First-principles data

amorphous indium gallium oxide with an atomic In:Ga ratio of 1:1, Ga atom (neighbours O at 1.81, 1.82 and 1.87 Å; H at 1.67 Å; nearest metal Ga at 3.01 Å; 1.67 Å from the defect) at interstitial H (charge -1; as H on metal; nearest metals Ga at 1.7 Å, In at 1.8 Å, Ga at 2.7 Å, In at 3.1 Å and Ga at 3.3 Å)
functional: HSE06 ΔSCF on r2SCAN geometries
remark: not checked against measurements; a learned potential made the glass; usually not the lowest form at this charge; includes a lasting rearrangement of the glass; without the cell's charged background, about 0.2 eV higher per unit of positive charge
ΔBE(Ga 2p) relative to the Ga mean in the defect-free film: -0.02 eV

c-In2O3, Ga–Hf complex (GaIn–HfIn), charge +1, on the In site with 6 O at 2.18 Å and the In site with 6 O at 2.13 to 2.23 Å, atom: Ga with 6 O at 2.03 to 2.13 Å, part of the defect
functional: PBEsol ΔSCF on r2SCAN geometries
remark: such values missed their lab check, which had only other elements
ΔEB(Ga 2p) relative to Ga_In (q = 0): 0.33 eV

amorphous indium gallium oxide with an atomic In:Ga ratio of 2:1, Ga atom (with a share of the trapped electrons; neighbours O at 1.87, 1.92 and 1.92 Å; nearest metal In at 2.72 Å; 1.68 Å from the defect) at an O vacancy (charge 0; the missing O was bonded to 2 In and 1 Ga; nearest metals Ga at 1.7 Å, In at 1.9 Å, In at 2.4 Å, In at 3.0 Å and Ga at 3.1 Å)
functional: HSE06 ΔSCF on r2SCAN geometries
remark: not checked against measurements; a learned potential made the glass
ΔBE(Ga 2p) relative to the Ga mean in the defect-free film: -0.44 eV

coherently strained Al0.25Ga0.75N on GaN(0001), Ga atom (bonded to 1 H at 1.83 Å and 4 N at 1.97 to 2.03 Å; bonded to the added H; 6.1 Å into the GaN from the interface at the Ga face (0001) of GaN) at interstitial H (charge -1; 5.5 Å into the GaN from the interface at the Ga face (0001) of GaN) in a stack
functional: PBEsol ΔSCF on HSE06 geometries
remark: atoms' shifts narrowly missed their lab check; one small model of the interface; the alloy is an ordered stand-in
Ga 2p binding energy shift referenced to the average in the interior of defect-free GaN: -0.67 eV
initial-state Ga 2p CLS vs. the mean line of the defect-free GaN interior: -0.65 eV

amorphous Al2O3 film on amorphous InGa3Zn2O8, Ga atom (bonded to 4 O at 1.85 to 1.93 Å; 2.3 Å from the defect's centre; 1.1 Å into the amorphous InGa3Zn2O8 from the interface) at an O vacancy with added 2 H (charge +4; 0.4 Å into the amorphous Al2O3 from the interface) in a stack
functional: r2SCAN ΔSCF on HSE06 geometries
remark: atoms' shifts narrowly missed their lab check; one small model of the interface; includes a wider rearrangement of the stack; an unsure alignment; the passivant doesn't stay bonded at the defect
Ga 2p BE shift (reference: mean peak position inside the amorphous InGa3Zn2O8, defect absent): 1.08 eV

Ge-I, C–Ga complex (CGe–GaGe), at the measured lattice, charge -1, atom: Ga with 1 C at 2.09 Å and 3 Ge at 2.49 Å, part of the defect
functional: HSE06 ΔSCF on r2SCAN geometries
remark: such values missed their lab check, which had only other elements; one k-point can split like atoms by about 0.3 eV
ΔEB(Ga 2p) relative to Ga_Ge (q = -1): 0.28 eV

amorphous gallium zinc oxide with an atomic Ga:Zn ratio of 5:1, Ga atom (with a share of the trapped electrons; neighbours O at 1.88, 1.95, 2.03 and 2.09 Å; nearest metal Ga at 2.41 Å; 2.56 Å from the defect) at interstitial H (charge -1; as a hydroxyl; nearest metals Ga at 2.4 Å, Ga at 2.6 Å, Ga at 2.7 Å, Zn at 3.0 Å and Ga at 3.2 Å)
functional: LAK ΔSCF on r2SCAN geometries
remark: not checked against measurements; a learned potential made the glass; metals trap two of the electrons; without the cell's charged background, about 0.2 eV higher per unit of positive charge
ΔBE(Ga 2p) relative to the Ga mean in the defect-free film: -0.60 eV

amorphous HfO2 on amorphous InGaZn4O7, Ga atom (bonded to 4 O at 1.82 to 1.93 Å; 2.8 Å from the defect's centre; 0.8 Å into the amorphous InGaZn4O7 from the interface) at an O vacancy (charge +2; 0.6 Å into the amorphous InGaZn4O7 from the interface) in a stack
functional: r2SCAN ΔSCF on HSE06 geometries
remark: atoms' shifts narrowly missed their lab check; one small model of the interface; includes a wider rearrangement of the stack
Ga 2p CLS vs. the same atom with the defect absent: 0.15 eV